| Compound | Space group | Method | Remark | E$_{form}$ [eV per atom] | observed |
|---|---|---|---|---|---|
| monoclinic barium silver gold fluoride BaAgAuF6 | C2 | LDA | - | -2.1 | - |
| AgCuHfSe$_3$ | Cmcm, no. 63 | r2SCAN | - | -0.8 | - |
| Zr$_3$ON | R-3, no. 148 | SevenNet-l3i5 (machine-learned potential) | - | -1.7 | - |
| tetragonal Au-Ag-Pd-In compound Au2AgPdIn2 | P-4m2 | HSE06 | - | -0.2 | - |
| MgPb$_5$ | P-62m, no. 189 | SevenNet-0 (machine-learned potential) | - | 0.0 | - |
| AgIn$_2$Ga | Cm, no. 8 | PET-OMAD-S (machine-learned potential) | - | 0.0 | - |
| RbScSnBr6 | P312 | r²SCAN+SOC | - | -1.7 | - |
| SnPb$_3$ | R3m, no. 160 | PET-OMat-S (machine-learned potential) | - | 0.2 | - |
| BaPtZn$_2$ | R-3m, no. 166 | r²SCAN+SOC | - | -0.6 | - |
| Lu$_2$S$_2$Te | Immm, no. 71 | r2SCAN | - | -2.1 | - |
| Ga$_4$BP$_5$ | I-4m2, no. 119 | PET-OMat-S+D3(BJ) (machine-learned potential) | - | -0.3 | - |
| W2V2Ge3Si5 | P4mm | vdW-DF3-opt1 | - | -0.2 | - |
| Y2BiTe | R-3m | r2SCAN | - | -1.4 | - |
| SrSn2S3 | I4/mmm | AM05 | - | -1.1 | - |
| K$_2$Ag$_2$SeTe | P-6m2, no. 187 | PBEsol | - | -0.6 | - |
| La2YAlO6 | R-3 | WC | - | -3.6 | - |
| Y$_2$N | P-3m1, no. 164 | SevenNet-l3i5 (machine-learned potential) | - | -1.1 | - |
| TlAlNAs | R3m, no. 160 | PET-OMat-S (machine-learned potential) | - | 0.0 | - |
| ScAgZn$_2$ | Fm-3m, no. 225 | PBEsol | - | -0.3 | - |
| CaLa2Hg3 | P4/mmm | PET-OMAD-S (machine-learned potential) | - | -0.7 | - |
| Au$_4$Mg$_3$In$_5$ | P-43m, no. 215 | r²SCAN+rVV10 | - | -0.4 | - |
| Co2PdNi2 | C2/m | optB88-vdW | doubtful: it includes the strain energy of another functional's geometry | 0.1 | - |
| Ta$_2$V$_2$W$_3$ | R-3m, no. 166 | HSE06 | - | -0.1 | - |
| Ca$_2$Pd$_3$Sn$_2$ | R3m, no. 160 | HSE06 | - | -0.8 | - |
| Hg5Zn2Se7 | I-4m2 | PBEsol | - | -0.3 | - |
| GeHfO$_4$ | Cmmm, no. 65 | PBEsol | - | -2.6 | - |
| Cd$_4$HgTe$_5$ | Imm2, no. 44 | r²SCAN+D4 | doubtful: it includes the strain energy of another functional's geometry | -0.5 | - |
| Sc2CuGa | P4/mmm | PBEsol | - | -0.5 | - |
| CsSiS3 | P-1 | PET-OMat-S+D3(BJ) (machine-learned potential) | - | -1.0 | - |
| scheelite-type calcium tungstate | - | LDA | doubtful: it includes the strain energy of another functional's geometry | -3.0 | formation enthalpy = -392.5 kcal/mol (298 K) |
| CuBiSe2 | R3m | r2SCAN | - | -0.2 | CuBiSe2 (phase not stated): formation enthalpy = -105.9 kJ/mol (298 K, EMF) |
| BaSrC$_2$O$_6$ | Pm, no. 6 | MACE-MPA-0 (machine-learned potential) | - | -2.4 | - |